First-principles data

Task: estimate the r²SCAN+rVV10 result for a slab model of the orthorhombic Pbcn ZrO2 (010) surface (free-standing, 6 cation layers) (5.0 x 5.6 x 5.2 Å reference cell for hkl, uncovered surfaces) (remark: not checked against measurements; the Pbcn crystal isn't quite a minimum; the film left that phase as it relaxed, and what it became depends on the search).
Answer: mean bond length in cation layer 1 (counted from the surface, mean of both faces) 2.057 Å, mean bond length in cation layer 2 (counted from the surface, mean of both faces) 2.119 Å and mean bond length in cation layer 3 (counted from the surface, mean of both faces) 2.140 Å

Q: What does r²SCAN+rVV10 give for a free-standing (110) slab of polar orthorhombic (Pca21) HfO2 with 8 cation layers (polar axis along c, 4 H2O adsorbed on each surface per 36 Å² cell) (remark: not checked against measurements)?
A: The mean bond length in cation layer 1 (counted from the surface, mean of both faces) is 2.125 Å, the mean bond length in cation layer 2 (counted from the surface, mean of both faces) is 2.121 Å, the mean bond length in cation layer 3 (counted from the surface, mean of both faces) is 2.130 Å and the mean bond length in cation layer 4 (counted from the surface, mean of both faces) is 2.129 Å.

Task: estimate the r²SCAN+rVV10 result for a free-standing (-111) slab of monoclinic (P21/c) Hf0.5Zr0.5O2 with 2 cation layers (hafnium and zirconium occupying alternate planes, 4 H2O added to each face of the 44 Å² cell) (remark: not checked against measurements).
Answer: mean bond length in cation layer 1 (counted from the surface, mean of both faces) 2.141 Å

Q: What does r²SCAN+rVV10 give for a free-standing (001) film of 7 cation layers cut from rutile (P42/mnm) TiO2 (bare) (remark: not checked against measurements)?
A: The mean bond length in cation layer 1 (counted from the surface, mean of both faces) is 1.825 Å, the mean bond length in cation layer 2 (counted from the surface, mean of both faces) is 1.951 Å, the mean bond length in cation layer 3 (counted from the surface, mean of both faces) is 1.924 Å and the mean bond length in cation layer 4 (counted from the surface, mean of both faces) is 1.938 Å.